Calculated properties

The F(O)-Al(Ti) associate in rutile titanium dioxide (P4₂/mnm) (charge -1, spin 1/2, about C1 symmetry, nucleus: Ti with 6 O at 1.98 to 2.04 Å, with the most spin) was studied in HSE06 hybrid DFT (remark: hardly checked against measurements for such a metal; much of the isotropic part may be the PAW potential's error; the orbital term is left out, and may be large), where its isotropic HFCC of titanium-47 equals 30.1 MHz.